orthorhombic Na$_{4}$CuO$_{3}$ in Immm, no. 71 by r2SCAN+U => shear modulus 26 GPa, Young's modulus 67 GPa
rhombohedral Ag$_{2}$Cr$_{3}$Hf$_{4}$Si$_{3}$O$_{24}$ in R32, no. 155 by r2SCAN => shear modulus 33 GPa, Young's modulus 89 GPa
cubic Ca$_{7}$LuPd$_{8}$(110) slab in Pm$\bar{3}$m, no. 221 by r2SCAN => surface energy 0.82 J/m2
tetragonal Li$_{5}$PbBi$_{5}$ZnCl$_{24}$ in I$\bar{4}$, no. 82 by r2SCAN+rVV10 => change of the mean refractive index with pressure 11.80 10⁻³ per GPa, largest acousto-optic figure of merit for longitudinal sound 12.39 10⁻¹⁵ s³/kg, largest Brillouin figure n⁷p²/ρv 284.1 10⁻⁹ m² s/kg
tetragonal Be$_{3}$PdTe$_{4}$ in P$\bar{4}$m2, no. 115, temperature: 300 by Boltzmann equation in PET-MAD, on a structure that the potential relaxed and DFT didn't => mean lattice thermal conductivity at 300 K by the Boltzmann equation in a learned potential 16.67 W/(m K), lattice thermal conductivity in its best direction at 300 K by the Boltzmann equation in a learned potential 22.15 W/(m K), lattice thermal conductivity in its worst direction at 300 K by the Boltzmann equation in a learned potential 5.71 W/(m K), ratio of the best direction's lattice thermal conductivity to the worst's at 300 K by the Boltzmann equation in a learned potential 3.88, mean lattice thermal conductivity with one isotope of each element at 300 K by the Boltzmann equation in a learned potential 19.44 W/(m K), mean width of the phonons, as a share of their frequency, at 300 K by the Boltzmann equation in a learned potential 0.47 %
monoclinic LiBe$_{2}$BO$_{4}$(110) slab in Pc, no. 7 by r2SCAN (remark: may be polar) => surface energy 1.32 J/m2
monoclinic ordered CdGeAs$_{0.5}$P$_{1.5}$(30$\bar{1}$) slab in C2, no. 5 by r2SCAN => surface energy 0.70 J/m2
trigonal Mg$_{2}$ZnSb$_{2}$ in P3m1, no. 156 by r2SCAN => density 4.81 g/cm³, energy above competing phases 19 meV/atom, cohesive energy 2.34 eV/atom
orthorhombic WReB$_{4}$ in Pmm2, no. 25 by r2SCAN => volume 9.3 Å³/atom
orthorhombic perovskite thallium calcium chloride, gap: G0W0 by G₀W₀@r2SCAN => calculated least direct gap by G0W0, before the exciton 6.11 eV
cubic LiTiIrSi in F$\bar{4}$3m, no. 216, temperature: 300 by r2SCAN => lattice thermal conductivity along c at 300 K by the Boltzmann equation in r2SCAN 20.37 W/(m K)
cubic PaAu$_{2}$Sn in Fm$\bar{3}$m, no. 225 by PBEsol => volume 21.1 Å³/atom
monoclinic Pr$_{2}$ZnNiO$_{6}$ in P2$_{1}$/c, no. 14 by r2SCAN => density 7.32 g/cm³, energy above competing phases -36 meV/atom
alpha-BeH2 in Ibam, (110) surface by r2SCAN => surface energy 0.19 J/m2
orthorhombic Ti$_{3}$AlO in Cmcm, no. 63 by r2SCAN => density 4.52 g/cm³, energy above competing phases 2 meV/atom, cohesive energy 5.48 eV/atom, states at Fermi level 0.57 per eV per atom
trigonal VFe$_{2}$Al$_{3}$ in P$\bar{3}$m1, no. 164 by r2SCAN => largest atomic moment 2.12 μB, magnetisation 0.00 T, size of the spin polarisation at Fermi level 0.00 %, lead of parallel spins over the best other order -137 meV per magnetic atom
orthorhombic RbKCdSn in Pmmn, no. 59 by r2SCAN => density 3.69 g/cm³, energy above competing phases 4 meV/atom, cohesive energy 1.76 eV/atom
tetragonal ZnMnSe$_{2}$ in P$\bar{4}$m2, no. 115 by HSE06 => calculated least direct gap 2.74 eV, calculated band gap with spin-orbit coupling 2.66 eV, density 4.72 g/cm³, energy above competing phases 9 meV/atom [experiment: Zn0.5Mn0.5Se (alloy, wurtzite, P63mc): density 4.7869 g/cm³ (X-ray density, X-ray diffraction)]
rhombohedral Mn$_{3}$Fe$_{3}$Si$_{2}$(01$\bar{1}$8) slab in R3m, no. 160 by r2SCAN => surface energy 1.91 J/m2
hexagonal CaTl$_{2}$ in P6$_{3}$/mmc, no. 194 by r2SCAN => bulk modulus 37 GPa
tetragonal AgGa$_{3}$As$_{2}$S$_{2}$ in P$\bar{4}$m2, no. 115 by HSE06 => volume 22.5 Å³/atom
Pd4Cu5 in I4/mmm by r2SCAN => magnetic moment 0.00 μB/atom
CoScTe in F-43m by r2SCAN+rVV10 => magnetic moment 0.00 μB/atom
hexagonal YCuSi in P6$_{3}$/mmc, no. 194 by r2SCAN => magnetic moment 0.00 μB/atom
tetragonal CaGaN in P4/nmm, no. 129 by r2SCAN => width of the hyperbolic range of photon energy 0.70 eV, chroma C* 18, lightness L* 64, redness a* 12, yellowness b* 13, least plasma energy over polarisations 1.92 eV
monoclinic Ba$_{7}$PbBe$_{4}$Ti$_{7}$O$_{26}$ in Cm, no. 8 by r2SCAN => volume 12.3 Å³/atom
MoO3 in P63/mcm by r2SCAN+U => electronic permittivity 5.13, lowest optical vibration -198 cm⁻¹, highest vibration at Γ, with the longitudinal shift 1020 cm⁻¹, largest principal refractive index 2.55, largest principal Born charge of Mo 11.30 e [experiment: MoO3 (Pnma): electronic permittivity 5.31]
rhombohedral In$_{3}$Al$_{2}$BiSb$_{4}$(11$\bar{2}$0) slab in R3m, no. 160 by r2SCAN+rVV10 => surface energy 0.55 J/m2
trigonal Sr$_{3}$Ga$_{2}$Ge$_{4}$ in P31m, no. 157 by r2SCAN with the coupling to phonons => Sommerfeld coefficient γ in r2SCAN 12.55 mJ/(mol K²)
cubic ytterbium(II) fluoride by r2SCAN => formation energy -4.03 eV/atom [experiment: formation enthalpy -1184 kJ/mol (298 K)]
tetragonal PtTiO$_{4}$(100) slab in I4$_{1}$md, no. 109 by r2SCAN => ionization potential 6.98 eV
CuAlSi2As4 in I-42m by r2SCAN => bulk modulus 81 GPa